Ir(110) [Fm-3m] deposited on MgO(100) [Fm-3m], fit 2
functional: r2SCAN+rVV10 with HSE06 band edges
remark: this method failed a lab check: a barrier's change between two metals on one substrate
Schottky barrier height for electrons: 3.41 eV
Schottky barrier height for holes: 3.28 eV

Sc(0001) on SrF2(111) (fluorite structure)
functional: r2SCAN+rVV10 with HSE06 band edges
Schottky barrier height for electrons: 1.29 eV